Crystal  Space group  System  Theory  Remark  Substitution energy [eV]
triclinic Pb3Sn3S4Se2  P-1  Au_Sn (next to 3 S and 3 Se), 1 out of 9  AM05  doubtful: it includes the strain energy of another functional's geometry  1.38
orthorhombic Ba3Sr4O7  Immm  Ca_Sr (site 2 of 2), 1 out of 8  r2SCAN  -  0.00
1T-HfTe2  P-3m1  Cd substituting for Hf, 1 in 9  optPBE-vdW  -  2.67
Ga7AlAs8  Fmm2  Si substituting for Ga (site 2 of 3), 1 in 14  BEEF-vdW  doubtful: it includes the strain energy of another functional's geometry  1.16
orthorhombic SrZn2O3  Immm  Hg_Zn, 1 out of 18  r2SCAN  -  3.38
Sb3AsS6  -  Te_S (site 4 of 6) in a sheet, 1 out of 18  PBEsol  -  0.59
rhombohedral Hf2CN  R3m  Si_C, 1 out of 7  MACE-MPA-0 (machine-learned potential)  -  1.96
monoclinic Ag2HgGeSSe3  Cm  Ga_Ge, 1 out of 4  MS0  doubtful: it includes the strain energy of another functional's geometry  -0.39
Ti2AlN  P63/mmc  Mg substituting for Al, 1 in 8  rMS-RPBEl  doubtful: it includes the strain energy of another functional's geometry  1.20
Sr3AsSb  Pmmn  Te substituting for As, 1 in 6  PET-OMat-S (machine-learned potential)  -  -0.54
Cu2ZnSiS4  Pmn21  Ge substituting for Si, 1 in 4  PBEsol  -  0.89
Y3ZnAl2  P4/mmm  Ga substituting for Al, 1 in 8  BEEF-vdW  -  -0.30
monoclinic Cu2GeSSe2  Cm  Sb_Ge, 1 out of 5  r2SCAN  -  0.31
hexagonal MgCo6P4  P-6m2  Cl_P (9-fold site), 1 out of 12  BEEF-vdW  -  4.91
rhombohedral Al6C3N2  R-3m  As_Al (next to 3 C), 1 out of 18  r2SCAN  -  3.98
orthorhombic TaVO5  Pnma  Re_Ta, 1 out of 4  r2SCAN  doubtful  5.54